Within MACE-MPA-0 (machine-learned potential), Y2Sc3N5 (Immm) is found to have a formation energy per atom of -1.8 eV per atom.

Within PBE+D3(BJ), InGaSSe (R3m) is found to have a formation energy per atom of -0.6 eV per atom.

Ta3NbP4 (C2) was studied in PBE, where its formation energy per atom equals -1.0 eV per atom.

Within PET-OMAD-S (machine-learned potential), TiNbGeSi3 (C2) is found to have a formation energy per atom of -0.6 eV per atom.

ceria (CeO2) was studied in SevenNet-0 (machine-learned potential), where its formation energy per atom equals -3.5 eV per atom. In the lab, CeO2 (Fm-3m) shows a formation enthalpy of -1083 kJ/mol (298.15 K).

Cd3HgSSe3 (R3m) was studied in PET-OMat-S+D3(BJ) (machine-learned potential), where its formation energy per atom equals -0.5 eV per atom.

Within r2SCAN, Pb3SSeTe (P3m1) (remark: doubtful: it includes the strain energy of another functional's geometry) is found to have a formation energy per atom of -0.6 eV per atom.

SrCa3Si8 (C222) was studied in r2SCAN, where its formation energy per atom equals -0.4 eV per atom.